crystal  system  method  remark  theoretical bandgap shift caused solely by the dopants' lattice strain [eV]
GaSb (F-43m) with Cd on 1.56% of the Ga sites (2.7×10²⁰ cm⁻³)  periodic array of neutral dopants, at the undoped r2SCAN+rVV10 lattice  r²SCAN  not checked against measurements  -0.018
Ge (Fd-3m) with S on 1.56% of the Ge sites (6.8×10²⁰ cm⁻³)  periodic array of neutral dopants, at the undoped r2SCAN lattice  r²SCAN  not checked against measurements  -0.017
Mn-doped Si (Fd-3m, 3.12 at.% substitutional Mn, 1.5×10²¹ cm⁻³)  periodic array of neutral dopants, at the undoped r2SCAN lattice  r²SCAN  not checked against measurements  0.009
InAs:Ti (F-43m, N_Ti = 5.6×10²⁰ cm⁻³, 3.12% of In sites)  periodic array of neutral dopants, at the undoped r2SCAN+rVV10 lattice, site symmetry -42m  r²SCAN  not checked against measurements; another form is close in energy, and other methods may prefer it  0.017
GaSb (F-43m) with C on 3.12% of the Sb sites (5.5×10²⁰ cm⁻³)  periodic array of neutral dopants, at the undoped r2SCAN+rVV10 lattice  r²SCAN  not checked against measurements  0.185
GaSb:Cd (F-43m, N_Cd = 5.5×10²⁰ cm⁻³, 3.12% of Ga sites)  periodic array of neutral dopants, at the undoped r2SCAN+rVV10 lattice  r²SCAN  not checked against measurements  -0.035